DFT results

the gas-phase oxidative addition RhCl(CO)2 + HBr → RhHBrCl(CO)2 was studied in PBE0-D3(BJ)//ωB97X-D3(BJ) (remark: the same calculation in ωB97M-V missed its lab check on transition metals' reaction enthalpies), where its ΔH_rxn at 298 K equals -50.0 kJ/mol.